First-principles data

## Ni2In-type EuH$_2$
r²SCAN results
Eu–H nearest-neighbor distance: 2.30 Å

## bismuth fluoride (BiF$_3$) in Cmcm, #63
r2SCAN+rVV10 results
Bi–F nearest-neighbor distance: 2.27 Å